Formula, Space group, Theory, Atomic volume [Å³/atom]
Pu2RuSi3, Fmmm, r2SCAN, 19.3